DFT results

Compound  Space group  Case  Theory  Remark  ΔE_sub [eV]
hexagonal-diamond Ge  P63/mmc  Cl substituting for Ge, 1 in 36  r2SCAN+SOC  -  1.8
Pt2NiCu3  C2/m, No. 12  Fe_{Pt}, sublattice concentration 1/12  r2SCAN  -  0.3
Ga3Al4N7  Cm, No. 8  Ge_{Ga} (site 1 of 3), sublattice concentration 1/6  r2SCAN  -  2.8
L12 CrPt3  Pm-3m  Ir substituting for Cr, 1 in 8  PET-OMat-S (machine-learned potential)  -  1.7
Pd3Ni3GeSi5  P4mm  Pt substituting for Ni (site 2 of 3), 1 in 12  PET-OMat-S (machine-learned potential)  -  -0.4
MgHgZn2S4  I-42m, No. 121  Sb_{S}, sublattice concentration 1/16  r2SCAN  doubtful  2.9
InAl2P3  R3, No. 146  Pb_{Al} (site 1 of 2), sublattice concentration 1/16  r2SCAN  -  2.8
SrPb3S4  Cmmm, No. 65  Cl_{S} (next to 5 Pb and 1 Sr), sublattice concentration 1/16  MACE-MPA-0 (machine-learned potential)  -  -0.5
Mg3Au  P6_3cm, No. 185  Cu_{Au}, sublattice concentration 1/6  r2SCAN  -  1.6
SrPt2Cd4  P42/mnm  Ir substituting for Pt, 1 in 8  OFR2  doubtful: it includes the strain energy of another functional's geometry  1.3
NiCuSn2  P-3m1, No. 164  Pb_{Sn}, sublattice concentration 1/18  BEEF-vdW  doubtful: it includes the strain energy of another functional's geometry  0.6
Pb2CdS2Se  I4/mmm  Bi substituting for Pb, 1 in 10  LDA  doubtful: it includes the strain energy of another functional's geometry  0.7
Hf4InGaN2  P-6m2, No. 187  C_{N}, sublattice concentration 1/8  r2SCAN+rVV10  -  1.2
rhombohedral BaCN2  -  B_{C}, sublattice concentration 1/12  r2SCAN  -  1.0
GeBi4Te7  P-3m1, No. 164  Sc_{Bi} (site 2 of 2), sublattice concentration 1/12  PET-OMat-S (machine-learned potential)  doubtful: it includes the strain energy of another functional's geometry  -2.4
YSc4CuS8  R3m  As substituting for S (next to 1 Cu and 3 Sc), 1 in 16  WC  doubtful: it includes the strain energy of another functional's geometry  2.9
MgAg2SiS4  I-42m, No. 121  Bi_{Si}, sublattice concentration 1/4  r2SCAN  -  2.7
CaAgAsO4  I-4, No. 82  K_{Ca}, sublattice concentration 1/4  r2SCAN  -  3.7
RuN2  Pnnm, No. 58  W_{Ru}, sublattice concentration 1/8  optB86b-vdW  doubtful: it includes the strain energy of another functional's geometry  -0.5
NaInP  C2/m, No. 12  Ge_{P}, sublattice concentration 1/12  PET-MAD-S 1.6 (machine-learned potential)  -  1.0
ZnTe  P6_422, No. 181  Pb_{Zn}, sublattice concentration 1/12  r2SCAN  doubtful  0.7
Ruddlesden–Popper Sr3Ti2O7  -  Ni_{Ti}, sublattice concentration 1/4  PBEsol  -  7.8
CrGaAl2  I4/mmm, No. 139  Sb_{Cr}, sublattice concentration 1/8  r2SCAN+rVV10  doubtful: it includes the strain energy of another functional's geometry  3.1
BeZnGe2As4  I-42m, No. 121  Sn_{As}, sublattice concentration 1/16  SevenNet-l3i5 (machine-learned potential)  -  0.9